Simulation summary

Calculations on W substituting for Sn in Cu2ZnSnS4 (I-4) (1 in 4) with GGA-PBEsol yield a highest spin magnetic moment among all atomic sites of 0.950 Bohr magnetons. With r²SCAN, we obtain for V8O19Br (No. 8) a highest spin magnetic moment among all atomic sites of 0.303 Bohr magnetons. With HSE, we obtain for Se substituting for Al in MgAl2O4 (Cmcm) (1 in 12) (remark: doubtful: differences from other cells or methods may come from unequal k-meshes, smearings or other settings) a highest spin magnetic moment among all atomic sites of 0.217 Bohr magnetons. With TASK, we obtain for neodymium dioxide (No. 12) a highest spin magnetic moment among all atomic sites of 2.879 Bohr magnetons.